{"compound": "orthorhombic (Pca2_1) ZrO2(001) ferroelectric capacitor with Ir(111) electrodes at zero bias", "system": "8 cation layers thick, fcc Ir strained to match the film, abrupt interfaces, single domain, polarization referenced to cubic fluorite", "method": "LDA on r2SCAN+rVV10 geometries", "remark": "the same calculation in r2SCAN+rVV10 missed its lab check; the electrode is strained by up to 6.2%; includes any change in the interface's bonding", "change in the electron barrier on polarization switching (pointing away from the electrode minus toward it) [eV]": 0.27}
{"compound": "antipolar Pbca HfO2 co-doped with 3.12% Al and 3.12% Gd on the cation sublattice and charge-compensated by 1.56% vacancies on the O sublattice", "system": "0 GPa, Hf30AlGdO63 quasirandom supercell, single configuration", "method": "r2SCAN+rVV10", "remark": "not checked against measurements", "energy relative to the polar Pca21 phase [meV per formula unit]": -21.0}
{"compound": "wurtzite aluminium nitride", "system": "interstitial arsenic (As_i) diffusion, path: the lowest for long-range travel, charge -1", "method": "PBEsol", "remark": "a rival form or path lies close; not checked against measurements", "lowest principal value of the saddle's elastic dipole less the ground state's orientation average (positive if it expands the crystal) [eV]": -4.3, "middle principal value of the saddle's elastic dipole less the ground state's orientation average (positive if it expands the crystal) [eV]": -3.5, "highest principal value of the saddle's elastic dipole less the ground state's orientation average (positive if it expands the crystal) [eV]": 11.8}
{"compound": "TiO2 (anatase)", "system": "(101) epitaxial film at a biaxial misfit strain of +3%, C2/m phase", "method": "HSE06 on r2SCAN+rVV10 geometries", "remark": "not checked against measurements", "calculated band gap [eV]": 3.72}
{"compound": "a 6-atom Au cluster on bare ZrN(100)", "system": "lowest flat-lying form", "method": "r2SCAN+rVV10", "shortest Au-Au distance within the cluster [Å]": 2.58, "shortest distance to a surface Zr atom [Å]": 2.81, "net Bader charge on the cluster [e]": -2.74, "net Hirshfeld spin moment on the cluster [μB]": 0.0, "adhesion energy against the free cluster frozen in this shape (positive if bound) [eV]": 12.25}
{"compound": "the aqueous cleavage of the Si-C bond of Si(OH)2F-CH3 (a cluster model of a low-k organosilicate) by HF", "system": "3 further explicit waters, etchant at 1 mol/L, associative path", "method": "ωB97M-V/SMD//B3LYP-D4", "remark": "this method missed its lab check", "gas-phase electronic part of the Gibbs energy barrier at 25 °C [kJ/mol]": 130.9, "continuum solvation part of the Gibbs energy barrier at 25 °C [kJ/mol]": -33.9, "zero-point part of the Gibbs energy barrier at 25 °C [kJ/mol]": 3.1, "thermal enthalpy part of the Gibbs energy barrier at 25 °C [kJ/mol]": -1.2, "entropic (-TΔS) part of the Gibbs energy barrier at 25 °C [kJ/mol]": 51.6}
{"compound": "amorphous SiC:H dielectric whose H atomic fraction is 42% (represented by Si40C44H60)", "system": "reaction Si-Si + HCl → Si-Cl + H-Si of one molecule with one Si-Si bond, for cleavage of one 2.28 Å bond chosen for its low TS energy, with attack on Si bound to 2 C and 2 Si, the leaving-group Si joined to 3 C and 1 Si at 103°, 112° and 117° to the cleaved bond", "method": "rev-vdW-DF2 on r2SCAN+rVV10 geometries", "remark": "barely checked against measurements; the glass is a bond-switching model; other bonds change too; probably about 0.2 eV too low, to judge by coupled cluster on molecules", "transition-state energy (relative to the free gas and the empty glass) [eV]": 1.15, "activation barrier (from the molecule's lowest state beside the bond) [eV]": 0.85}
{"compound": "hydroxylated monoclinic ZrO2(-111), with 4.5 bridging OH per nm²", "system": "reaction C4H12NOSi* + H2O → C4H13NOSi + OH* at a full inhibitor layer of bis(dimethylamino)dimethylsilane (bound by SiMe2(NMe2)2 + H* → SiC4H12N* + C2H7N; 2.3 per nm²), 1.33 nm² cell", "method": "r2SCAN+rVV10", "length of the new H-O bond in the product [Å]": 0.99, "length of the new O-Zr bond in the product [Å]": 2.07}
{"compound": "Pca2₁ Hf0.5Zr0.5O2", "system": "single-domain (001) epitaxial film at 0% in-plane biaxial strain, single Hf16Zr16O64 SQS, 1 ∥ long axis, 3 ∥ polarization defined relative to the fluorite phase", "method": "LDA", "remark": "not checked against measurements", "piezoelectric constant d33,f of a clamped film (along its normal) [pm/V]": -4.16}
{"compound": "surface reaction Rh(CH2CCH2)(CO)2(a) → Rh(CO)2(a) + CH2CCH2(a) on Si-terminated MnP-structured RhSi(011) (axes b < a < c)", "method": "rev-vdW-DF2", "remark": "this method puts whole depositions too far uphill", "reaction energy (each species adsorbed separately) [eV]": 0.08}
{"compound": "the gas-phase reaction Ni(dmamp)2 + H2O → Ni(OH)(dmamp) + Hdmamp", "system": "dmamp: 1-dimethylamino-2-methyl-2-propoxo", "method": "transition-state theory on ωB97M(2)//PBE0-D3(BJ)", "remark": "not checked against measurements; the saddle lies below the separated products; far from the other functionals; a ground state's spin is unsure; the products need a change of spin; the barrier from the reactants' complex may be much higher", "log10 of the rate per molecule in s⁻¹ under 100 Pa of the co-reactant (200 °C)": -6.1, "log10 of the rate per molecule in s⁻¹ under 100 Pa of the co-reactant (300 °C)": -4.6, "log10 of the rate per molecule in s⁻¹ under 100 Pa of the co-reactant (400 °C)": -3.5}
{"compound": "bond cleavage in Si2H6* to yield SiH3SiH2* and H* on Rh(111) with an acetylacetonate adlayer of 1.9 ligands nm⁻²", "system": "1.57 nm² cell, acac: acetylacetonate", "method": "rev-vdW-DF2", "remark": "the saddle is mainly another motion than the bond's breaking", "Si-H distance in the transition state (breaking bond) [Å]": 1.58, "magnitude of the transition state's imaginary frequency (rigid slab) [cm-1]": 24, "net Bader charge on the adsorbate in the transition state [e]": 0.14, "zero-point correction to the forward barrier [eV]": 0.00}
{"compound": "free pair of neutral boron and iron atoms", "system": "lowest electronic state found, relative to the separated-atom limit", "method": "scalar-relativistic r2SCAN", "remark": "not checked against measurements", "interaction energy (0.1 Å apart) [eV]": 9349.2, "interaction energy (0.125 Å apart) [eV]": 6533.3, "interaction energy (0.15 Å apart) [eV]": 4779.4, "interaction energy (0.2 Å apart) [eV]": 2757.4, "interaction energy (0.25 Å apart) [eV]": 1698.6, "interaction energy (0.3 Å apart) [eV]": 1106.0}
{"compound": "MoCl5 on Mo(110) with 7.1 preadsorbed CH3 per nm²", "system": "1.12 nm² surface supercell", "method": "optB88-vdW//rev-vdW-DF2", "remark": "the same calculation in rev-vdW-DF2 missed its lab check on clean surfaces; the layer rearranges into a higher form than its reference, and a lower one may exist; an adsorbed state may be short-lived; it may split as it lands", "change in adsorption energy from the clean surface (positive if weaker) [eV]": 4.19}
{"compound": "the aqueous cleavage of the Ge-O bond of GeF3-OSiH3 (a cluster model of SiGe's oxide) by HCl", "system": "3 further explicit waters, etchant at 1 mol/L, its parts already together, associative path", "method": "PBE0-D3(BJ)/SMD//B3LYP-D4", "remark": "this method missed its lab check; the change with temperature is unreliable", "log10 of the Eyring rate per bond in s⁻¹ (80 °C, 1 mol/L of preassociated etchant)": 6.4}
{"compound": "Co(PF3)2* dissociation into Co(PF3)* and PF3* on the Co/Si-terminated CoSi(100) surface", "method": "r2SCAN+rVV10//rev-vdW-DF2", "remark": "the same calculation in rev-vdW-DF2 missed its lab check; a bond is so stretched that an adsorbate may be little more than its pieces; the energy of spin polarization is rev-vdW-DF2's; no saddle, as the path falls straight to the products; the slab's lower magnetic state isn't used", "energy of the proposed path's top above the adsorbed reactant [eV]": 0.15}